Calculated properties

CsCaP3O9 (Pnma)
functional: r2SCAN
E_form: -2.65 eV/atom

tetragonal Ru2BaBP (I4mm)
functional: r2SCAN
E_form: -0.73 eV/atom

orthorhombic Pd2Rh3Ta3 (Pmmm)
functional: r2SCAN
E_form: -0.45 eV/atom

cubic SnGaPd (F-43m)
functional: r2SCAN
E_form: -0.39 eV/atom

rhombohedral Co7Mn2Hf3 (R-3m)
functional: r2SCAN
E_form: -0.21 eV/atom

Ba2CaS2I2 (I4/mmm)
functional: r2SCAN+rVV10
E_form: -2.26 eV/atom

trigonal V2RhSrO8 (P-3m1)
functional: r2SCAN
E_form: -2.26 eV/atom

orthorhombic Bi3Co2La7 (Cmmm)
functional: r2SCAN+rVV10
E_form: -0.63 eV/atom

orthorhombic Ga4PtRhSc2 (Amm2)
functional: r2SCAN
E_form: -0.88 eV/atom

PbCrVO5 (C2/c)
functional: r2SCAN+U
E_form: -2.15 eV/atom

triclinic C11H16N3O8P (P-1)
functional: r2SCAN+rVV10
E_form: -0.26 eV/atom

orthorhombic Nb2YN4 (Cmcm)
functional: r2SCAN
E_form: -1.46 eV/atom

TlOsBr6 (C2/c)
functional: r2SCAN+rVV10
E_form: -0.43 eV/atom

rhombohedral Y8Si3PS4 (R-3m)
functional: r2SCAN
E_form: -1.74 eV/atom

hexagonal VHf2B6 (P6/mmm)
functional: r2SCAN
E_form: -0.91 eV/atom

Fe4RhAu (F-43m)
functional: r2SCAN
E_form: 0.03 eV/atom

triclinic C22H25NO5S (P1)
functional: r2SCAN+rVV10
E_form: -0.22 eV/atom

hexagonal Ru3TmB2 (P6/mmm)
functional: r2SCAN
E_form: -0.53 eV/atom

Au5Zn2Al (Pbam)
functional: r2SCAN
E_form: -0.23 eV/atom

rhombohedral U3BiTl2O12 (R-3m)
functional: r2SCAN
E_form: -2.46 eV/atom

tetragonal IrNb2Ti (P42/mmc)
functional: r2SCAN
E_form: -0.56 eV/atom

K2In2Se3 (C2/m)
functional: r2SCAN+rVV10
E_form: -1.09 eV/atom

tetragonal ZnAg8 (I4/mmm)
functional: r2SCAN
E_form: 0.02 eV/atom

NASICON-type KSn2P3O12
functional: r2SCAN
E_form: -2.29 eV/atom

tetragonal PbCsI2Br (I4/mcm)
functional: r2SCAN+rVV10
E_form: -1.25 eV/atom

monoclinic PbNaK2F6 (P21/c)
functional: r2SCAN
E_form: -2.70 eV/atom

monoclinic IrNiO4 (P2/c)
functional: r2SCAN+U
E_form: -0.96 eV/atom

tetragonal Ru2BaB2 (I4/mmm)
functional: r2SCAN
E_form: -0.36 eV/atom

trigonal CdCaCs2I6 (P-3m1)
functional: r2SCAN+rVV10
E_form: -1.50 eV/atom

tetragonal PtMgTeO6 (P42nm)
functional: r2SCAN
E_form: -1.40 eV/atom

cubic Ni6MgLa12 (Im-3)
functional: r2SCAN
E_form: -0.22 eV/atom

orthorhombic AlPtYb (Pnma)
functional: r2SCAN
E_form: -1.16 eV/atom